Computed values

compound; symmetry; method; remark; result
Nb2VPd; P4/mmm; DFT-r2SCAN; -; "interband ε2 at 0.5 eV 79; interband ε2 at 0.75 eV 51; interband ε2 at 1 eV 46; interband ε2 at 1.25 eV 38; interband ε2 at 1.5 eV 37; interband ε2 at 2 eV 35"
GdErO₂Se; P3m1; DFT-HSE06; 4f levels left out; calculated VBM–CBM gap 3.18 eV
Pt₅ZnBi; P4/mmm; DFT-r2SCAN; -; "interband ε2 at 3 eV 13; interband ε2 at 5 eV 5.6"
LiPaI₄; C2/m; r2SCAN+rVV10 shifted to the HSE06 gap; -; "refractive index extrapolated to infinite wavelength 2.39; electronic part of the relative permittivity (εel) 5.72; index of refraction at 589 nm 2.31; optical anisotropy Δn in the long-wavelength limit 0.557; optical anisotropy Δn (589 nm) 0.117; threshold energy for direct absorption of 1 per micrometer 0.91 eV"
LaTaRu; P4/nmm; DFT-r2SCAN; -; "4d-projected electron count per Ru site in the occupied bands 7.3; DOS-weighted average of E − EF over occupied Ru 4d states -2.61 eV"
C₁₂H₁₆FNO₄; P1̄; r2SCAN+rVV10; -; "average Bader volume of C 8.7 Å³; average Bader volume of H 5.8 Å³; average Bader volume of O 15.2 Å³; average Bader volume of N 10.2 Å³; average Bader volume of F 15.7 Å³"
Mg₃TiTa₃N₈; R3̄m; DFT-r2SCAN; -; "average Bader charge of Mg 1.73 e; average Bader charge of Ti 2.04 e; average Bader charge of Ta 2.50 e; average Bader charge of N -1.84 e"
AgSbOS; Pbcm; r2SCAN shifted to the HSE06 gap; -; "calculated absorption onset relative to the band gap 0.15 eV; threshold energy for direct absorption of 10 per micrometer 2.60 eV; linear absorption coefficient (direct transitions, 589 nm) 0.00 per μm; maximum theoretical PV efficiency for a 0.5-micrometer-thick absorber (direct absorption only) 14.2 %"
Sr₂VMoO₆; Cmmm; r2SCAN+U shifted to the HSE06 gap; -; "refractive index extrapolated to infinite wavelength 3.04; electronic part of the relative permittivity (εel) 9.23; index of refraction at 589 nm 2.51; optical anisotropy Δn in the long-wavelength limit 0.854; optical anisotropy Δn (589 nm) 2.153; threshold energy for direct absorption of 1 per micrometer 1.13 eV"
Fe₉Co₇; Pm3̄m; DFT-r2SCAN; -; "unscreened Drude plasma frequency ħω_p 6.54 eV; lowest-energy plasmon 8.88 eV; −ε′/ε″ (633 nm) 0.04; solar absorptance at zero transmittance 38 %; luminous transmittance T_lum for a 10 nm thin film 24 %; mean imaginary part of the interband dielectric function from 800 to 2500 nm 20"
C₁₀H₂₀MoN₂O₂; P1̄; r2SCAN+rVV10; -; "electron density-of-states effective mass 12 m_0; Nc at room temperature 1e+21 cm⁻³; energy separation to the next conduction band 0.50 eV; hole density-of-states effective mass 17 m_0; valence band effective density of states Nv at room temperature 1.8e+21 cm⁻³; energy spacing of the two uppermost valence bands 1.33 eV"
Sc₂MgNi₂; Immm; DFT-r2SCAN; -; "bandwidth of hyperbolic dispersion 0.00 eV; mean imaginary part of the interband dielectric function from 800 to 2500 nm 31"